Computed values

Q: What does HSE06 give for the (110) TaRuCoGa surface (F-43m, cubic) (film 8.5 angstroms in thickness)?
A: The calculated band gap is 0.00 eV.

Task: estimate the r2SCAN result for a neutral Ba monovacancy (7-fold site) in Ba3MgAg3 (P-1, triclinic) (28 atoms/cell).
Answer: avg. 1NN radial relaxation around the defect (+ outward, − inward) 0.098 angstrom and maximum displacement of a host atom from its unrelaxed position 0.417 angstrom